DFT results

DFT (r2SCAN) predicts that Al at infinite dilution in Nb5B6 (#65) has an enthalpy of solution of Al substituting for B of 2.02 eV, a ΔH_sol(Al on B site) at saturation of 2.35 eV and an Al_B defect relaxation volume ΔV_rel of 10.0 Å3.